DFT results

DFT-r2SCAN gives Fe on the Zr site in monoclinic ZrO2 (space group P21/c) (in its lowest form at each charge) (remark: the supercell may bias an open shell's anisotropy; not checked against measurements) a minimum eigenvalue of the elastic dipole tensor P(q = -2), electron chemical potential at the VBM (positive for a defect that expands the host) of -1.8 eV, a second-largest principal value of the elastic dipole tensor Pij at q = -2 with the Fermi level at the valence band edge (positive sign for expansion) of -0.2 eV and a highest elastic dipole principal value for the defect with charge -2, Fermi level at the top of the valence band (expansion positive) of 7.7 eV. DD-r²SCAN gives a vacant O site paired with Ti on the Hf site in Hf1 O2 (space group Pca21) (in its lowest form at each charge) (remark: the supercell may bias an open shell's anisotropy; not checked against measurements) a minimum eigenvalue of the elastic dipole tensor P(q = +1), electron chemical potential at the VBM (positive for a defect that expands the host) of -10.1 eV, a second-largest principal value of the elastic dipole tensor Pij at q = +1 with the Fermi level at the valence band edge (positive sign for expansion) of -3.8 eV and a highest elastic dipole principal value for the defect with charge +1, Fermi level at the top of the valence band (expansion positive) of 2.4 eV. DFT-r2SCAN gives F at an interstitial site paired with Li on the Ga site in α-GaN (in its lowest form at each charge) (remark: not checked against measurements) a minimum eigenvalue of the elastic dipole tensor P(q = -2), electron chemical potential at the VBM (positive for a defect that expands the host) of 7.9 eV, a second-largest principal value of the elastic dipole tensor Pij at q = -2 with the Fermi level at the valence band edge (positive sign for expansion) of 10.1 eV and a highest elastic dipole principal value for the defect with charge -2, Fermi level at the top of the valence band (expansion positive) of 19.1 eV. DFT-PBEsol predicts that a vacant Si site paired with S on the Si site in 4H-SiC (in the lowest form on its migration path) (remark: a rival form or path lies close; not checked against measurements) has a minimum eigenvalue of the elastic dipole tensor P(q = -2), electron chemical potential at the VBM (positive for a defect that expands the host) of -10.1 eV, a second-largest principal value of the elastic dipole tensor Pij at q = -2 with the Fermi level at the valence band edge (positive sign for expansion) of -3.0 eV and a highest elastic dipole principal value for the defect with charge -2, Fermi level at the top of the valence band (expansion positive) of 3.6 eV.